Computed values

crystal & case & method & magnesium-25 quadrupole coupling constant eQV_zz/h [MHz] & local spin population from Voronoi analysis [electrons] & net s-electron spin within the atom's projector augmented-wave sphere [electrons] & l = 1 component of the spin population in the atom's PAW sphere [electrons] \\
\hline
B1 MgO & Ga dopant on a Mg site paired with a N dopant on an O site, charge +1, spin 1/2, about C2v symmetry, nucleus: Mg with 5 O at 2.08 to 2.11 Å and 1 N at 2.22 Å, 2.22 Å from the atom with the most spin & HSE06 & 0.82 & -0.003 & -0.001 & -0.001 \\